Computed values

NiCu2Al (space group P2/m) by WC => average DOS within approximately ±0.2 eV of the Fermi level 0.454 states/eV per atom, ⟨v_F⟩ 5.334 10⁵ m/s
ordered MnSi₀.₂₅Ge₀.₇₅ (space group R3), (112̄0) biaxial strain, ε = -3% by PBE => c-axis length 7.847 Å
CoNiCu (space group Imm2), +3% biaxial strain in the (100) plane by r²SCAN => net magnetization 0.84 μB/atom
Al₅Cu₄Ag (space group C2/m) by LDA (remark: doubtful: it includes the strain energy of another functional's geometry) => E_form -0.19 eV atom⁻¹
Be₃Cd₃SSe₅ (space group P3m1), biaxially strained by -4.5% in the (0001) plane, cell otherwise fixed by r²SCAN => theoretical bandgap 1.05 eV
RbCsFCl (space group P4mm) by PBE (remark: without LO-TO splitting) => highest Γ-point phonon frequency 172 cm⁻¹
SnCdS₂ (space group P4mm) by rVV10 => cell volume per atom 25.7 Å3/atom
ordered Al₀.₅In₀.₅N (space group P4/mmm) by PBEsol => elastic modulus C33 334.0 GPa, elastic modulus C44 171.8 GPa, ν (Hill average) 0.230, longitudinal wave speed c_L in a polycrystal 7.745 km/s, polycrystalline transverse sound velocity 4.589 km/s, Debye temperature Θ_D from the average sound velocity 681.9 K